Simulation summary

the magnesium zirconium selenide MgZrSe₃ (space group #141) was studied in r2SCAN+rVV10, where its magnetic moment equals 0.00 μB/atom.
the cerium yttrium protactinium oxide Ce₂YPaO₈ (space group #119) was studied in r²SCAN, where its magnetic moment equals 0.00 μB/atom.
the calcium palladium germanide Ca₂Pd₃Ge (space group #166) was studied in r²SCAN, where its magnetic moment equals 0.00 μB/atom.
KTeCl6 (space group C2/c) was studied in r2SCAN+rVV10 (remark: the magnetic order is undecided), where its magnetic moment equals 0.12 μB/atom.
the calcium copper oxide CaCuO₂ (space group #65) was studied in HSE, where its magnetic moment equals 0.00 μB/atom.
the copper iron nitride CuFe₅N₄ (space group #115) was studied in r²SCAN, where its magnetic moment equals 0.28 μB/atom.
Within revTPSS, the titanium vanadium germanide TiVGe (space group #189) is found to have a magnetic moment of 0.23 μB/atom.
the sodium calcium titanium telluride Na₆CaTi₇Te₁₄ (space group #147) was studied in r²SCAN (remark: the magnetic order is undecided), where its magnetic moment equals 0.29 μB/atom.
the nickel boride NiB₈ (space group #2) was studied in r²SCAN, where its magnetic moment equals 0.00 μB/atom.
Co₂V₂O₇ (cobalt(II) pyrovanadate) (space group #15) was studied in r2SCAN+U, where its magnetic moment equals 0.00 μB/atom.
Within r²SCAN, intermetallic Mo₃Mn₈In (space group #115) is found to have a magnetic moment of 0.00 μB/atom.
V2FeH6 (space group I4/mmm) was studied in r²SCAN, where its magnetic moment equals 0.00 μB/atom.
Within r²SCAN, Pt₂NiScLa₂C₄ (space group #63) is found to have a magnetic moment of 0.00 μB/atom.
Within r²SCAN, the barium chromium molybdenum telluride BaCrMoTe₄ (space group #62) is found to have a magnetic moment of 0.86 μB/atom.
Within r2SCAN+rVV10, Mg3O2(SeO3) (space group R-3m) is found to have a magnetic moment of 0.00 μB/atom.
the iron zinc carbide Fe₃Zn₃C (space group #57) was studied in GGA-PBEsol, where its magnetic moment equals 0.63 μB/atom.
RbSiNH₄F₁₄ (space group #82) was studied in r²SCAN, where its magnetic moment equals 0.00 μB/atom.
ordered Sc₀.₈In₀.₂N (space group #12) was studied in r²SCAN, where its magnetic moment equals 0.00 μB/atom.
intermetallic Ru₂FeAl (space group #123) was studied in r²SCAN, where its magnetic moment equals 0.00 μB/atom.
In experiments on FeH (ε' (double hcp), P63/mmc), the saturation moment per atom is 1.1 μB (0 K, approximate, x about 1). Within r²SCAN, hcp iron(I) hydride is found to have a magnetic moment of 1.28 μB/atom.
CuF (space group Cmcm) was studied in r2SCAN+U, where its magnetic moment equals 0.00 μB/atom.
the silver titanium sulfide Ag₅TiS₄ (space group #123) was studied in r2SCAN+rVV10, where its magnetic moment equals 0.00 μB/atom.
Within r²SCAN, the indium silicide InSi (space group #36) is found to have a magnetic moment of 0.00 μB/atom.
Within r²SCAN, intermetallic CaZnSn₂ (space group #123) is found to have a magnetic moment of 0.00 μB/atom.